Within r2SCAN+rVV10, NaBO2 in P21 is found to have a mass density of 2.71 g cm⁻³ and a cohesive energy of 5.71 eV atom⁻¹. When NaBO2 (hexagonal, R-3c) is measured, the density is 2.464 g/cm³.
Within r2SCAN, calcium azide in No. 12 is found to have a mass density of 2.13 g cm⁻³ and a cohesive energy of 4.54 eV atom⁻¹. In experiments on Ca(N3)2 (Fddd), the density is 2.2 g/cm³.
Within r2SCAN, CsCl-type cesium hydride in No. 221 is found to have a mass density of 4.01 g cm⁻³, an energy above the lowest-energy combination of other phases of 15 meV per atom and a cohesive energy of 1.75 eV atom⁻¹. Measurements on CsH (Fm-3m) find a cohesive energy of 82 kcal/mol. Measurements on CsH (cubic, Fm-3m) find a density of 3.42 g/cm³ (298 K).
Within r2SCAN, As₂P₂S₄ in No. 15 is found to have a mass density of 2.67 g cm⁻³ and an energy above the lowest-energy combination of other phases of 28 meV per atom.
AuI₂Br in No. 140 was studied in r2SCAN+rVV10, where its mass density equals 6.04 g cm⁻³, its energy above the lowest-energy combination of other phases equals 39 meV per atom and its cohesive energy equals 2.10 eV atom⁻¹.
Within r2SCAN+rVV10, ZrPbCl₂ in No. 187 is found to have a mass density of 5.82 g cm⁻³, a cohesive energy of 4.31 eV atom⁻¹ and a D(EF) of 0.223 per eV per atom.
Within r2SCAN, Ta2Re in P-3m1 is found to have a mass density of 18.20 g cm⁻³, a cohesive energy of 8.11 eV atom⁻¹ and a D(EF) of 0.48 per eV per atom.
FeCaLiAs₂ in No. 14 was studied in PBEsol, where its mass density equals 4.34 g cm⁻³ and its D(EF) equals 0.06 per eV per atom.
Within r2SCAN, URb₂O₂Cl₄ in No. 12 is found to have a mass density of 4.00 g cm⁻³, an energy above the lowest-energy combination of other phases of -72 meV per atom and a cohesive energy of 4.50 eV atom⁻¹.
Within r2SCAN, Li₂NaGe in No. 225 is found to have a mass density of 2.59 g cm⁻³, an energy above the lowest-energy combination of other phases of 69 meV per atom, a cohesive energy of 2.26 eV atom⁻¹ and a D(EF) of 0.45 per eV per atom.
Within r2SCAN+rVV10, Al₂ZnSiP₄ in No. 111 is found to have a mass density of 2.87 g cm⁻³, an energy above the lowest-energy combination of other phases of 31 meV per atom and a cohesive energy of 4.05 eV atom⁻¹.
antimony arsenide in No. 225 was studied in r2SCAN+rVV10, where its mass density equals 6.77 g cm⁻³, its energy above the lowest-energy combination of other phases equals 68 meV per atom, its cohesive energy equals 2.87 eV atom⁻¹ and its D(EF) equals 0.31 per eV per atom. Experiment gives SbAs (allemontite, R-3m) a density of 6 g/cm³.